Simulation summary

* ordered Mg0.5Hg0.5S0.25Te0.75 (Pmm2, orthorhombic): PBEsol volume 31.2 Å³/atom